cubic Sc2PdAg (space group Fm-3m)
functional: PBEsol+DMFT
largest local d moment surviving at long times in the paramagnet: 0.000 Bohr magnetons
instantaneous d-shell moment (maximum over sites): 0.741 Bohr magnetons
quasiparticle mass enhancement factor m*/mb: 1.004